First-principles data

hydroxylated α-Al2O3(0001) surface with 15.3 bridging OH groups per nm², C atom (in a molecule with no bond to the surface; bonded to 3 C and Hf; one of 2 alike) of intact adsorbed Hf(MeCp)2Me(OMe), coverage 0.73 per nm²
functional: r²SCAN ΔSCF on r²SCAN+rVV10 geometries
remark: not checked against measurements
core-level C 1s binding-energy shift (relative to C bonded to 3 C and Hf in gaseous Hf(MeCp)2Me(OMe)): -0.85 eV
initial-state part of the C 1s shift (relative to C bonded to 3 C and Hf in gaseous Hf(MeCp)2Me(OMe)): -0.16 eV
final-state (screening) part of the C 1s shift (relative to C bonded to 3 C and Hf in gaseous Hf(MeCp)2Me(OMe)): -0.69 eV

germanium, silicon–vacancy pair (Si_{Ge}–V_{Ge}), net spin 2 μB at charge -2 and 1 μB at charge -3
functional: HISS
remark: the spin is unsure; the pair isn't bound at some charges; other motions may carry the capture; the carrier moves to other atoms on the way, and a lower barrier may exist; such barriers missed their lab check, and real ones can be far lower
Marcus capture barrier (hole capture at charge -3): 0.95 eV